{"formula": "La2Au4Al3", "sg": "Cmce, #64", "xc": "r²SCAN", "volume-normalized absorption cross section of a small nanosphere in water (400–700 nm) [μm²/μm³]": 19, "volume-normalized absorption cross section of a small nanosphere in water (700–1350 nm) [μm²/μm³]": 4.0}
{"formula": "NbV4In", "sg": "F-43m, #216", "xc": "r²SCAN", "volume-normalized absorption cross section of a small nanosphere in water (400–700 nm) [μm²/μm³]": 12, "volume-normalized absorption cross section of a small nanosphere in water (700–1350 nm) [μm²/μm³]": 3.9}
{"formula": "CoGe2", "sg": "C2/m, #12", "xc": "r²SCAN", "volume-normalized absorption cross section of a small nanosphere in water (400–700 nm) [μm²/μm³]": 8.4, "volume-normalized absorption cross section of a small nanosphere in water (700–1350 nm) [μm²/μm³]": 4.1}
{"formula": "Y2Rh4GaGe3", "sg": "P-4m2, #115", "xc": "r²SCAN", "volume-normalized absorption cross section of a small nanosphere in water (400–700 nm) [μm²/μm³]": 21, "volume-normalized absorption cross section of a small nanosphere in water (700–1350 nm) [μm²/μm³]": 6.2}